Calculated properties

orthorhombic Co<sub>2</sub>N (dicobalt nitride) in #58; PBEsol+DMFT; largest lasting moment of a d shell in the paramagnet 0.307 μB; largest instantaneous moment of a d shell 1.552 μB; mass enhancement of the quasiparticles 1.664
tetragonal MoFePt<sub>14</sub> in #123, neutral platinum vacancy (site 4 of 5), 32-atom host supercell; PBEsol+DMFT (remark: doubtful: differences from other cells or methods may come from unequal k-meshes, smearings or other settings); largest lasting moment of a d shell in the paramagnet 2.947 μB; largest instantaneous moment of a d shell 3.081 μB
spinel Mg<sub>2</sub>VO<sub>4</sub>; PBEsol+DMFT; largest lasting moment of a d shell in the paramagnet 0.971 μB; largest instantaneous moment of a d shell 1.524 μB
tetragonal NiAg<sub>2</sub>Al<sub>4</sub> in #107; PBEsol+DMFT; largest lasting moment of a d shell in the paramagnet 0.000 μB; largest instantaneous moment of a d shell 0.912 μB